Computed values

According to HSEsol, tetragonal ordered SnZr0.5Hf0.5O3 (space group #123) has a calculated lowest direct bandgap of 2.619 eV.
At the B3LYP level, rhombohedral ordered Ga0.5Al0.5P0.5Sb0.5 (space group #160) shows a calculated lowest direct bandgap of 1.380 eV.